compound & space group & system & theory & result \\
\hline
CuAu-ordered In0.5Ga0.5Sb & P-4m2 & V_In^{×}, simulation box of 32 atoms & DFT-PBE & mean outward relaxation of the nearest neighbours around the defect -0.460 Å; largest host-atom relaxation distance 0.465 Å \\
CaGeSi & R3m & - & PET-OMat-S (machine-learned potential) & bulk modulus 53 GPa \\
IrSn2 (110) & Fm-3m & d_slab = 11.2 Å & DFT (LDA) & work function φ 4.8 eV \\
ordered TaAs0.25P0.75 & Cm & - & PET-OMat-S (machine-learned potential) & formation enthalpy -0.8 eV per atom \\